Simulation summary

LAK on r2SCAN geometries predicts that a Zn atom (bonded to 4 O and 1 H; to 4 O without the defect; 1.88 Å from the defect) at interstitial H (charge -1; as H on metal; nearest metals Zn at 1.7 Å, Zn at 1.9 Å, Zn at 2.1 Å, Ga at 2.7 Å and Zn at 2.7 Å) in reduced-density amorphous InGaZnO₄ (ρ = 5.53 g cm⁻³) (remark: such values missed their lab check; a learned potential made the glass; usually not the lowest form at this charge) has a ⁶⁷Zn quadrupole coupling C_Q (eQV_zz/h) of -19.7 MHz.